DFT-PBE predicts that HfSnSe4 [P2/m] has an electronic density of states near the Fermi level (within about 0.2 eV) of 0.227 states/eV per atom.
DFT-r2SCAN predicts that the (100) facet of yttrium manganese arsenide YMnAs2 [P4/nmm, #129] (film thickness 7.7 Å) has a theoretical Eg of 0.00 eV.
DFT-PBE gives ordered In0.5Al0.5Sb0.5As0.5 [Pmn21, #31] a theoretical Eg of 0.00 eV.
RPBE gives a neutral missing Li atom in intermetallic LiMgPtSn [F-43m, #216] (32-atom host supercell) an electronic density of states near the Fermi level (within about 0.4 eV) of 0.270 states/eV per atom.